Formula & Space group & System & Functional & Result \\
\hline
TaNb$_2$WC$_2$ & P3m1, No. 156 & 10% unlike-species pairs, P3m1 ordering & optB86b-vdW & calculated band gap E$_g$ 0.0 eV \\
Ca2WTeO8 & I-4 & - & DFT (PBE) & effective mass of electrons 1.13 m_e \\